| formula | symmetry | theory | number of electrons in occupied 2p states per O atom | centre of gravity of the occupied O 2p states with respect to the top of the valence band [eV] |
|---|---|---|---|---|
| BaYScO$_4$ | Pnma, No. 62 | r2SCAN | 5.1 | -1.64 |